Calculated properties

crystal & space group & functional & total magnetic moment per atom [μ_B/atom] \\
\hline
CsMnF$_4$ & I4/mcm, #140 & DFT-PBE & 0.00 \\
BeNi3S4 & P-4m2 & r2SCAN+rVV10 & 0.00 \\
AgMnCl3 & Cmc21 & r2SCAN+rVV10 & 0.00 \\
SeO2 & Cccm & r2SCAN+rVV10 & 0.00 \\
Cs$_2$MnVBr$_6$ & Fm$\bar{3}$m, #225 & DFT-PBE & 0.00 \\
CdSiN$_2$ & I$\bar{4}$2d, #122 & DFT-r2SCAN & 0.00 \\
Y$_4$MgPt$_4$Sn & P4/mbm, #127 & DFT-r2SCAN & 0.00 \\
TlBa$_2$O$_3$Br & P$\bar{6}$m2, #187 & DFT-r2SCAN & 0.00 \\